Formula	Space group	System	Theory	Remark	Formation energy [eV]
Mo2SSeTe2	P3m1	neutral Te vacancy (site 4 of 4), 36-atom cell, from the pure elements	LDA	doubtful: it includes the strain energy of another functional's geometry	2.46
orthorhombic GeSi$_5$	Cmc2$_1$, #36	neutral silicon vacancy (site 5 of 5), 36-atom cell, Ge-rich	PBEsol	doubtful: it includes the strain energy of another functional's geometry	3.35
monoclinic Sn$_2$Si$_3$Ge$_5$	Cm, #8	neutral tin vacancy (site 1 of 2), 30-atom cell, from the pure elements	MACE-MPA-0 (machine-learned potential)	-	0.73
LaP3O9	C2221	neutral O vacancy (site 4 of 5), 26-atom cell, from the pure elements	LDA	doubtful: it includes the strain energy of another functional's geometry	4.76
M'-type YTaO$_4$	-	neutral hydrogen in an interstitial position, 24-atom cell, from the pure elements	MACE-MPA-0 (machine-learned potential)	-	0.46
tetragonal Ti$_3$CN$_2$	I4/mmm, #139	neutral carbon vacancy, 30-atom cell, from the pure elements	PET-MAD-S 1.6 (machine-learned potential)	-	1.07
rhombohedral MgCdSe$_2$	R3m, #160	neutral selenium vacancy (next to 3 Cd and 1 Mg), 28-atom cell, from the pure elements	r2SCAN	-	3.13
tetragonal CoZnTe$_2$	P-4m2, #115	neutral native cobalt interstitial, under +3% of biaxial strain in the (001) plane, 32-atom cell, from the pure elements	r2SCAN	doubtful: it includes the strain energy of another functional's geometry	1.37
cubic AgPdAl$_2$	Fm-3m, #225	neutral aluminum vacancy, 32-atom cell, from the pure elements	PET-MAD-S 1.6 (machine-learned potential)	-	0.41
cubic Ti$_4$CN$_3$	Pm-3m, #221	neutral titanium vacancy (next to 2 C and 4 N), 32-atom cell, from the pure elements	LDA	-	5.63
trigonal ZrPtSSe$_3$	P3m1, #156	neutral sulfur antisite on the selenium site (site 2 of 3), 24-atom cell, from the pure elements	SCAN	doubtful: it includes the strain energy of another functional's geometry	-0.48
GeSi15	Cm	neutral Si vacancy (site 12 of 15), 48-atom cell, Si-rich	MS2	doubtful: it includes the strain energy of another functional's geometry	3.35
trigonal Li$_2$HfF$_6$	P-31m, #162	neutral lithium vacancy, 27-atom cell, from the pure elements	LDA	doubtful: it includes the strain energy of another functional's geometry	7.84
monoclinic In$_2$Al$_2$P$_3$Bi	Pm, #6	neutral bismuth antisite on the indium site (next to 1 Bi and 3 P), 32-atom cell, from the pure elements	r2SCAN	-	1.93
PbCd2SeTe2	Cm	neutral Cd vacancy (site 4 of 4), 36-atom cell, from the pure elements	SCAN	doubtful: it includes the strain energy of another functional's geometry	2.34
rhombohedral PdAu	R-3m, #166	neutral gold vacancy, under -0.5% of biaxial strain in the (0001) plane ({111} on the underlying cubic axes), 32-atom cell, Pd-rich	PBEsol	-	1.22
hexagonal InAlS$_3$	P6$_3$/mmc, #194	neutral sulfur vacancy (4-fold site), 30-atom cell, from the pure elements	PBEsol	-	1.87
wurtzite GaAs	P63mc	neutral F interstitial, 36-atom cell, As-rich	PBEsol	-	-1.91
monoclinic InGa$_6$AlN$_8$	Pm, #6	neutral nitrogen vacancy (site 8 of 8), 32-atom cell, from the pure elements	r2SCAN+D3(BJ)-ATM	doubtful: it includes the strain energy of another functional's geometry	4.61
trigonal HfTaTe$_4$	P-3m1, #164	neutral hafnium vacancy, 24-atom cell, from the pure elements	LDA	doubtful: it includes the strain energy of another functional's geometry	4.25
2H-WSe$_2$	P6$_3$/mmc, #194	neutral tungsten vacancy, under +0.8% of biaxial strain in the (0001) plane, 24-atom cell, Se-rich	PBE	doubtful: it includes the strain energy of another functional's geometry	2.96
Ga4Al2P3As3	P3m1	neutral Al-on-P antisite (site 3 of 3), 36-atom cell, from the pure elements	PBEsol	doubtful	3.14
rhombohedral RuAl	R-3m, #166	neutral ruthenium vacancy, under +1% of biaxial strain in the (111) plane, 32-atom cell, Ru-rich	PET-OMAD-S (machine-learned potential)	-	1.38
Ge3Si3N8	C2	neutral Ge vacancy (site 2 of 2), 28-atom cell, from the pure elements	PBE+D3(BJ)	doubtful: it includes the strain energy of another functional's geometry	8.15